First-principles data

Formula & Symmetry & Case & Functional & Remark & Result & observed \\
\hline
cubic copper (Cu) & Fm$\bar{3}$m & cleavage fracture on a (100) plane decorated with Ir_Cu substitutional defects, iridium sheet concentration 3.92/nm², equivalent to 1 in every 4 primitive planar cells, neutral supercell, split at an interlayer distance of 1.79 Å and then relaxed, Ir on the exposed face & r2SCAN meta-GGA & - & E$_{vac}$ − E$_{F}$ (of the face with Ir) 5.02 eV & - \\
NiSi2 & - & (375) surface, fluorite structure, unreconstructed, terrace ending in a whole Si-Ni-Si layer, vicinal to (111), lowest-energy edge termination in PBEsol at midway chemical potentials, whose least coordinated atom is Si with 5 neighbours, with 1 more Si atom per period than the crystal and its terraces would have & DFT (PBEsol) & not checked against measurements & E$_{vac}$ − E$_{F}$ 4.73 eV & - \\
Co & P63/mmc & (2-1-10) surface, unreconstructed, terrace ending in a close pair of planes, vicinal to (10-10), lowest-energy edge termination in PBEsol, whose least coordinated atom is Co with 7 neighbours & LDA on rescaled PBEsol geometries & not checked against measurements & E$_{vac}$ − E$_{F}$ 4.80 eV & Co (phase not stated): work function = 5 eV (typical literature value) \\
cubic zirconium nitride (ZrN) & Fm$\bar{3}$m & (111) surface plane, step-cut slab, t = 15.9 Å, 2D cell parameters 6.49 Å, 6.49 Å and 60° & r2SCAN meta-GGA & r2SCAN probably overstates the clean faces' magnetism & E$_{vac}$ − E$_{F}$ (the lower of its 2 distinct values) 3.02 eV; E$_{vac}$ − E$_{F}$ (the higher of its 2 distinct values) 4.29 eV & - \\